{"compound": "elementary step SiIOH* + * → OH* + SiI* on Si-terminated Mo₅Si₃(110)", "method": "rev-vdW-DF2", "remark": "the barrier may be too low, as DFT didn't follow the whole path", "d(O–Si) at the transition state for the bond being cleaved [Å]": 2.74, "transition-state imaginary-mode wavenumber with immobile slab atoms, sign dropped [cm⁻¹]": 16, "net Bader charge on the adsorbate in the activated complex [e]": -0.82, "ΔZPE‡ (forward) [eV]": -0.02}